| Compound | System | Method | Remark | Result |
|---|---|---|---|---|
| a shorted capacitor of tetragonal (P4mm) PbTiO3 (001) between Ir(001) electrodes | 16 cation planes thick, ending in TiO2 below and PbO above, fcc Ir strained to fit the film, abrupt single-domain model, at the top electrode | TASK on r2SCAN+rVV10 geometries | the same calculation in r2SCAN+rVV10 missed its lab check; carriers spilled into the film in r2SCAN+rVV10, so barriers and fields reflect a pinned band edge, not the interface; includes any change in the interface's bonding | change in electron barrier height on polarisation reversal (pointing away from the electrode minus towards it) -0.27 eV |
| hydroxylated monoclinic HfO2(-111) with 2.3 terminal and 2.3 bridging OH/nm² | reaction O-H* + O-Zr(C5H5)(NMe2)2* → (O)2Zr(C5H5)(NMe2)* + HNMe2 (later ligand exchange; following O-H* + ZrCp(NMe2)3 → O-Zr(C5H5)(NMe2)2* + HNMe2; the grafted Zr is bonded to two O of the surface), cell cross-section 1.31 nm² parallel to the surface | transition-state theory on ωB97M-V//r2SCAN+rVV10 | r2SCAN+rVV10 missed its lab check on barriers; a higher saddle may lie on the way; the products lie above the transition state | log10 k (k in s⁻¹) at 100 °C -3.3; log10 k (k in s⁻¹) at 200 °C 0.3; log10 k (k in s⁻¹) at 300 °C 2.6; log10 k (k in s⁻¹) at 400 °C 4.2 |
| α-PdCl2(110) | top Pd atom (originally bonded to 4 Cl) carrying 1 en (en = ethylenediamine), simulation cell with a 1.55 nm² cross-section parallel to the surface | r2SCAN+rVV10 | - | net Bader charge on the Pd atom 0.73 e; summed ligand Bader charge 0.49 e; distance the Pd atom is displaced outwards 1.41 Å; shortest Pd-surface bond distance, d_min 2.31 Å; no. of Pd-surface bonds left 2 |
| polar orthorhombic (Pca21) Hf0.5Zr0.5O2 with Sc on 12.5% of the cation sites and W on 6.25% of the cation sites | stress-free, one quasi-random Hf13Zr13Sc4W2O64 cell, uniform polarization reversal through the tetragonal structure | HSE06 on r2SCAN+rVV10 geometries | not checked against measurements; the tetragonal structure is distorted | polarization switching barrier 32.5 meV per formula unit |
| added nitrogen atom in amorphous W4N | one cell, maximum saddle on the easiest long-range path, surrounding W at 1.91, 1.96, 2.03, 2.17 Å, zero-point energy excluded | RPBE on rescaled r2SCAN geometries | not checked against measurements; the glass itself settled at a saddle, which makes this unsure; exchange with the host's own atoms wasn't searched, and may be easier; for H in metallic glasses such barriers are mostly above the measured ones; a learned potential made the glass | activation energy of permeability (per atom, from N2 gas) 1.52 eV |
| non-crystalline In-Ga oxide of metal composition In:Ga = 2:1 | O atom (bonded to 2 In and 2 Ga; to 1 In and 2 Ga without the defect; 2.94 Å from the defect) at an O vacancy holding one H (charge +1; as H on metal; the missing O was bonded to 2 In and 2 Ga; nearest metals Ga at 1.8 Å, Ga at 2.6 Å, In at 2.7 Å, Ga at 3.5 Å and Ga at 3.5 Å) | r2SCAN | not checked against measurements; a learned potential made the glass; includes a lasting rearrangement of the glass; without the cell's charged background, about 0.2 eV higher per unit of positive charge; with the core hole its sign may differ | initial-state O 1s core-level shift (CLS) from the mean O binding energy in the defect-free film 0.38 eV; O 1s binding energy shift without final-state effects, relative to the same atom in the absence of the defect 0.04 eV |
| sapphire (alumina) | Ag_Al defect, charge +1, spin 1/2, about C1 symmetry, nucleus: O with 4 Al at 1.84 to 2.01 Å, 4.22 Å from the atom with the most spin | HSE06 | - | Np↑ − Np↓ in the atom's PAW sphere 0.015 electrons |
| short-circuited W(110)/Pca2_1-Hf0.5Zr0.5O2(001)/W(110) heterostructure | N = 8 cation planes, ordered solid solution, bcc W coherently strained to the film, abrupt single-domain slab, P measured from cubic Fm-3m fluorite, one monolayer of Pt in place of the top electrode's first plane, polarized away from the top interface | TASK on r2SCAN+rVV10 geometries | the same calculation in HSE06 missed its lab check; an electrode reconstructed | conduction-band offset from the electrode Fermi level (P away from the interface) 2.63 eV; n-type SBH (polarization into the interface) 2.43 eV; p-type SBH (polarization away from the interface) 2.69 eV; hole Schottky barrier height with polarization pointing toward the interface 2.90 eV |
| reaction H2* → 2 H* on Si-terminated PtSi(011) (axes b < a < c) precovered with 6.3 Cl per nm² | 1.58 nm² of surface per periodic cell | optB88-vdW//rev-vdW-DF2 | the same calculation in rev-vdW-DF2 missed its lab check on clean surfaces' barriers; the surface itself rearranges | energy barrier for the surface reaction from the adsorbed initial state 0.72 eV; Ea of the reverse step, with the products adsorbed apart as the reference 0.69 eV; Ea,app (from the gas-phase reactant) 0.65 eV; ΔETS relative to the clean surface (gas-phase reference for both) 0.22 eV |
| amorphous InGaZnO_x (In/Ga/Zn molar ratio 3/2/1) | O atom (bonded to 2 In and 1 Ga; 3.59 Å from the defect) at an O vacancy holding one H (charge -1; as H on metal; the missing O was bonded to 2 In and 2 Ga; nearest metals Ga at 1.6 Å, In at 2.1 Å, Ga at 2.2 Å, In at 2.8 Å and Zn at 3.4 Å) | r2SCAN | not checked against measurements; a learned potential made the glass; it may ionize in a larger cell; metals trap two of the electrons, and in HSE06 such forms are almost never as stable as charge +1; without the cell's charged background, about 0.2 eV higher per unit of positive charge; with the core hole its sign may differ | initial-state O 1s core-level shift (CLS) from the mean O binding energy in the defect-free film -0.21 eV; O 1s binding energy shift without final-state effects, relative to the same atom in the absence of the defect 0.06 eV |
| Al(CH3)2Cl* ⟶ Al(CH3)Cl* + CH3* on Al/Rh-terminated RhAl(110) with a prior CH3 areal density of 7.9 per nm² | 1.01 nm² of surface per periodic cell | rev-vdW-DF2 | this method missed its lab check on clean surfaces' barriers | energy barrier for the surface reaction from the adsorbed initial state 2.47 eV; Ea,app (from the gas-phase reactant) 1.88 eV |
| Sr single atom + V_S(top) in free-standing 1T-HfS2 monolayer | - | rev-vdW-DF2 on r2SCAN+rVV10 geometries | not checked against measurements; the path didn't fully converge; assumes that the spin changes freely | through-layer migration barrier for an atom landing on the upper face, relative to its landing site 3.11 eV; through-sheet diffusion barrier from below, starting at the landing site 2.82 eV |